At the r2SCAN+rVV10 level, MoOCl4 adsorbed on a free monolayer of MoS2 (coverage 0.72 per nm², intact) (remark: the gap nearly closes, so it's sensitive to the cell and method) shows a smallest interatomic distance between non-bonded adsorbate Mo and surface S atoms of 4.08 Å, a maximum adsorption-induced Mo–Cl bond length change of 0.004 Å and a maximum adsorption-induced Mo–O bond length change of -0.001 Å.